At the rev-vdW-DF2//r²SCAN+rVV10 level, the reaction O-[C3H9Si]* + NiCp2 → O-Ni(C5H5)* + [C3H9Si]C5H5 (NiCp2 = bis(cyclopentadienyl)nickel) at a full inhibitor layer of (dimethylamino)trimethylsilane (bound by SiMe3(NMe2) + H* → SiC3H9* + C2H7N; 0.7 per nm²) on methylated a-SiO<sub>2</sub> representing SiOCH, with surface densities of 2.8 nm⁻² for Si-CH<sub>3</sub> and 1.4 nm⁻² for OH (1.45 nm² of surface per supercell) (remark: not checked against measurements; one patch of a glass that a learned potential made; the slab may have a lower form) shows a reaction energy with the products still adsorbed, referenced to the separated reactants of 0.82 eV.
At the rev-vdW-DF2//r²SCAN+rVV10 level, the reaction F* + Hf(OtBu)4 → OtBu* + HfF(OtBu)3 (Hf(OtBu)4 = tetrakis(tert-butoxo)hafnium) on amorphous Si3N4 with 4.3 F and 4.3 NH per nm² (1.16 nm² cell) (remark: not checked against measurements; its edge-sharing tetrahedra may be unusually reactive; one patch of a glass that a learned potential made; the slab has a lower form) shows a reaction energy with the products still adsorbed, referenced to the separated reactants of -1.39 eV, a ΔE<sub>r</sub> for non-interacting reactants going to non-interacting products of -0.30 eV and an E<sub>des</sub> of the gaseous product of 1.08 eV.
According to rev-vdW-DF2//r²SCAN+rVV10, the reaction CoCp(CO)2 → Co(C5H5)(CO)* + CO* (CoCp(CO)2 = dicarbonyl(cyclopentadienyl)cobalt) at a full inhibitor layer of acetylacetone (enol) (bound by Hacac → C5H7O2* + ½ H2; 2.7 per nm²) on bare copper(111) (1.48 nm² of surface per supercell) (remark: not checked against measurements; the inhibitors move aside, over an unknown barrier) has a reaction energy with the products still adsorbed, referenced to the separated reactants of -0.34 eV.
According to rev-vdW-DF2//r²SCAN+rVV10, the reaction Mo(C6H6)2 → C12H11Mo* + H* (by C-H scission, on the surface's metal atoms) on distorted bare cubic TaN(100) surface (1.54 nm² of surface per supercell) (remark: not checked against measurements; a structure isn't fully relaxed; its electronic state is in doubt; the ideal slab's distortion is peculiar to this cell) has a reaction energy before product desorption, relative to the separated reactants, with the surface annealed of -2.55 eV.
According to HSE06-D3(BJ)//r²SCAN+rVV10, the reaction [C5H4N]H* + MoCl5 → [C5H4N]MoCl4* + HCl at a full inhibitor layer of pyridine (bound by pyridine → C5H4N* + H*; 2.0 per nm²), less one molecule per cell, on a-MoO<sub>3</sub> with 4.1 OH/nm² (Mo native oxide model) (1.46 nm² of surface per supercell) (remark: not checked against measurements; one patch of a glass that a learned potential made) has a reaction energy with the products still adsorbed, referenced to the separated reactants of -0.50 eV and a ΔE<sub>r</sub> for non-interacting reactants going to non-interacting products of 0.10 eV.
At the r²SCAN+rVV10 level, the reaction Si-H* + Ru(dmbd)(CO)3 → Si-Ru(CO)3(dmbd·H)* (Ru(dmbd)(CO)3 = tricarbonyl(2,3-dimethylbutadiene)ruthenium) on H-terminated 4H-SiC(0001) (one H per surface Si atom) (0.98 nm² of surface per supercell) (remark: not checked against measurements; on the hexagonally stacked one of this polytype's two terraces) shows a reaction energy with the products still adsorbed, referenced to the separated reactants of 1.26 eV.
According to r²SCAN+rVV10, the reaction Co(CO)3(NO) → Co(CO)3* + NO* at a full inhibitor layer of aniline (bound by aniline → C6H6N* + ½ H2; 4.5 per nm²) on TiN (100), bare (1.78 nm² of surface per supercell) (remark: not checked against measurements) has a reaction energy with the products still adsorbed, referenced to the separated reactants of 1.48 eV.
At the rev-vdW-DF2//r²SCAN+rVV10 level, the reaction O-H* + Hf(NMe2)4 → O-Hf(NMe2)3* + HNMe2 (Hf(NMe2)4 = tetrakis(dimethylamido)hafnium) at a full inhibitor layer of (dimethylamino)trimethylsilane (bound by SiMe3(NMe2) + H* → SiC3H9* + C2H7N; 3.4 per nm²), less one molecule per cell, on Si(100)(2×1) saturated with one OH/H pair per dimer (all OH on one side of the row) (1.18 nm² of surface per supercell) (remark: not checked against measurements) shows a reaction energy with the products still adsorbed, referenced to the separated reactants of -1.19 eV and a ΔE<sub>r</sub> for non-interacting reactants going to non-interacting products of -1.31 eV.
At the HSE06-D3(BJ)//r²SCAN+rVV10 level, the reaction [C6H6N]* + GaMe3 → Me* + [C6H6N]GaMe2 (GaMe3 = trimethylgallium) at a full inhibitor layer of aniline (bound by aniline + OH* → C6H6N* + H2O; 4.2 per nm²) on non-crystalline HfO<sub>2</sub> with 6.7 surface OH groups per square nanometer (1.19 nm² of surface per supercell) (remark: not checked against measurements; one patch of a glass that a learned potential made) shows a reaction energy with the products still adsorbed, referenced to the separated reactants of 1.05 eV and a ΔE<sub>r</sub> for non-interacting reactants going to non-interacting products of 0.77 eV.
According to optB88-vdW//r²SCAN+rVV10, the reaction Mo(PhEt)2 → C16H19Mo* + H* (by C-H scission; Mo(PhEt)2 = bis(ethylbenzene)molybdenum) on bare cobalt(0001) (1.47 nm² of surface per supercell) (remark: not checked against measurements; a structure isn't fully relaxed) has a reaction energy before product desorption, relative to the separated reactants, with the surface annealed of -2.01 eV.
At the r²SCAN+rVV10 level, the reaction Ru(EtCp)(C7H8)* + H2 → RuH(C7H8)* + EtCpH on wurtzite CoO(0001) with 5.7 bridging OH per nm² (a model of cobalt's native oxide), carrying the product of Ru(EtCp)2 → C14H17Ru* + H* (by C-H scission, and then H2O leaves to the gas, taking the surface's OH with it) (1.40 nm² cell) (remark: not checked against measurements; the precursor's own reaction is doubtful) shows a reaction energy with the products still adsorbed, referenced to the separated reactants of 1.22 eV and a reaction energy from the separated reactants to the separated products, with the surface annealed of 1.58 eV.
At the r²SCAN+rVV10 level, the reaction Co(CO)3(NO) → Co(CO)2(NO)* + CO* at a full inhibitor layer of (dimethylamino)trimethylsilane (bound by SiMe3(NMe2) → SiC5H14N* + ½ H2; 1.9 per nm²) on bare ruthenium(0001) (1.57 nm² of surface per supercell) (remark: not checked against measurements; the inhibitors move aside, over an unknown barrier) shows a reaction energy with the products still adsorbed, referenced to the separated reactants of -3.60 eV.